DFT results

diamond cubic Si, complex of the O interstitial and a substitutional Al dopant, charge 0, spin 1/2, about Cs symmetry, nucleus: Si with 4 Si at 2.35 to 2.36 Å, 5.74 Å from the atom with the most spin / PBEsol on HSE06 geometries (remark: this charge is never the stable one; probably depends on the cell's size; sensitive to the k-mesh) / integrated spin magnetization in the atom's Voronoi volume: 0.012 electrons